According to DD-PBE0 on r2SCAN geometries, interstitial Ir in a bond-switching model of normal-density amorphous SiO₂ (charge state +2, EF at midgap, averaged over the lowest-energy site of each cell) (remark: not checked against measurements; the glass is a bond-switching model) has a solution energy relative to a free Ir atom of -0.29 eV. According to PBEsol on r2SCAN geometries, interstitial In in amorphous Ni₅₀Zr₅₀ (optimized from starting points in the largest free-volume pockets, avg. over sites) (remark: not checked against measurements; a learned potential made the glass) has an insertion energy relative to bulk In of 0.00 eV and an E_sol at the TS of the minimum-barrier hop (vs. bulk In) of 1.21 eV. According to HSE06 on r2SCAN geometries, an interstitial Fe atom in organosilicate glass (SiCOH) with CH3:Si = 1:1 (charge state +1, EF at midgap, averaged over the lowest-energy site of each cell) (remark: not checked against measurements; the glass is a bond-switching model) has a solution energy relative to a free Fe atom of -1.09 eV. According to DFT (r2SCAN), Sn on N's site in Ti2AlN (P63/mmc) (remark: not checked against measurements) has a Sn impurity formation energy, referenced to bulk Sn and N₂ of 10.42 eV. At the optB86b-vdW on r2SCAN geometries level, Bi at the Al position in niobium trialuminide (NbAl₃) (I4/mmm) (lowest of the nonequivalent sites, elemental-reference or zero-vacancy-energy bounds for the rich limits, equilibrium with other compounds disregarded) (remark: not checked against measurements) shows a Bi impurity formation energy in the Nb-rich limit, referenced to bulk Bi of 1.75 eV and a Bi impurity formation energy in the Al-rich limit, referenced to bulk Bi of 2.31 eV. At the RPBE on r2SCAN geometries level, Y at the Ir position in iridium monosilicide (IrSi) (Pnma) (remark: not checked against measurements) shows a solution energy of Y relative to bulk Y and bulk Ir of 0.99 eV. At the optB86b-vdW on r2SCAN geometries level, Rh at the Si position in dinickel silicide (Ni₂Si) (Pnma) (element-rich limits at μi = μi(pure element) or where a vacancy formation energy reaches zero, other compounds neglected) (remark: not checked against measurements) shows a Rh impurity formation energy in the Ni-rich limit, referenced to bulk Rh of 0.56 eV and a Rh impurity formation energy in the Si-rich limit, referenced to bulk Rh of 2.17 eV. According to RPBE on rescaled r2SCAN geometries, Cl trapped at a vacancy of C in V2AlC (P63/mmc) (Cl next to 6 V, including the vacancy's formation, Cl taken from Cl2 gas, removed C referred to the pure element) (remark: not checked against measurements) has a heat of solution without zero-point correction of 4.05 eV and an E_sol incl. r2SCAN ZPE of 4.11 eV. According to DFT (r2SCAN), interstitial Sr in amorphous La₂O₃ (charge state +2, EF at midgap, averaged over the lowest-energy site of each cell) (remark: not checked against measurements; a learned potential made the glass; the glass settled further in some cells) has an insertion energy relative to bulk Sr of -4.72 eV and a solution energy relative to a free Sr atom of -6.55 eV. According to DFT (r2SCAN), O at a vacancy trap on the C sublattice of titanium carbide (TiC) (Fm-3m) (O coordination: 6 Ti, incl. E_f(V_C) vs. elemental C, O source: O₂ gas) (remark: not checked against measurements) has a heat of solution without zero-point correction of -4.49 eV and a solution energy E_sol including zero-point energy of -4.46 eV. At the optB86b-vdW on r2SCAN geometries level, In on Zr's site in ZrB2 (P6/mmm) (rich limits set by the pure elements or spontaneous vacancies, ignoring other compounds) (remark: not checked against measurements; may not be converged with the cell's size) shows an In impurity formation energy in the Zr-rich limit, referenced to bulk In of 5.73 eV and an In impurity formation energy in the B-rich limit, referenced to bulk In of 2.58 eV. At the PBEsol on r2SCAN geometries level, an extra Pt atom in amorphous HfO2 (charge 0, mean over cells' lowest sites) (remark: not checked against measurements; a learned potential made the glass; the glass settled further in some cells) shows an insertion energy relative to bulk Pt of 2.09 eV and a solution energy relative to a free Pt atom of -4.32 eV. According to DFT (r2SCAN), Sn at the Si position in zirconium disilicide (ZrSi₂) (Cmcm) (lowest of the nonequivalent sites, elemental-reference or zero-vacancy-energy bounds for the rich limits, equilibrium with other compounds disregarded) (remark: not checked against measurements) has a Sn impurity formation energy in the Zr-rich limit, referenced to bulk Sn of -0.25 eV and a Sn impurity formation energy in the Si-rich limit, referenced to bulk Sn of 0.54 eV. At the RPBE on r2SCAN geometries level, In at the Al position in tantalum aluminum carbide Ta₂AlC (P6₃/mmc) (remark: not checked against measurements) shows a solution energy of In relative to bulk In and bulk Al of 0.85 eV. At the RPBE on r2SCAN geometries level, interstitial Ag in NbSi2 (P6222) (remark: not checked against measurements) shows a heat of solution of Ag from bulk silver of 4.89 eV. At the optB86b-vdW on r2SCAN geometries level, interstitial Ge in Ta4N5 (I4/m) (remark: not checked against measurements) shows a heat of solution of Ge from bulk germanium of 4.52 eV. According to RPBE on rescaled r2SCAN geometries, interstitial O in molybdenum phosphide (MoP) (P-6m2) (most stable position, O coordination: 3 Mo + 6 P, O source: O₂(g)) (remark: not checked against measurements) has a heat of solution without zero-point correction of 0.78 eV and an E_sol incl. r2SCAN ZPE of 0.82 eV. At the PBEsol on r2SCAN geometries level, interstitial Sn in trimolybdenum silicide (Mo₃Si) (Pm-3n) (remark: not checked against measurements; it pushes an atom of Si off its site) shows a heat of solution of Sn from bulk tin of 7.48 eV. According to RPBE on r2SCAN geometries, Be at the B position in hafnium diboride (HfB₂) (P6/mmm) (remark: not checked against measurements; may not be converged with the cell's size) has a solution energy of Be relative to bulk Be and bulk B of 0.67 eV. At the RPBE on r2SCAN geometries level, Zn at the Al position in purple plague (AuAl₂) (Fm-3m) (remark: not checked against measurements) shows a solution energy of Zn relative to bulk Zn and bulk Al of 0.35 eV. According to DFT (r2SCAN), interstitial Ni in amorphous ZrSiO₄ (charge 0 e, most stable site in each amorphous cell, cell-averaged) (remark: not checked against measurements; a learned potential made the glass) has an insertion energy relative to bulk Ni of 1.63 eV and a solution energy relative to a free Ni atom of -2.96 eV. At the RPBE on r2SCAN geometries level, Cr at the Ti position in titanium tantalum nitride TiTaN₂ (I4₁/amd) (chemically ordered alloy) (remark: not checked against measurements) shows a solution energy of Cr relative to bulk Cr and bulk Ti of 2.64 eV. According to PBEsol on r2SCAN geometries, Fe on N's site in MoN (Pnma) (rich limits set by the pure elements or spontaneous vacancies, ignoring other compounds) (remark: not checked against measurements; the perfect host can distort, which makes this less sure) has a Fe impurity formation energy in the Mo-rich limit, referenced to bulk Fe of 3.75 eV and a Fe impurity formation energy in the N-rich limit, referenced to bulk Fe of 4.82 eV. At the optB86b-vdW on r2SCAN geometries level, Ge on Si's site in TiSi (Pnma) (remark: not checked against measurements) shows a solution energy of Ge relative to bulk Ge and bulk Si of 0.36 eV.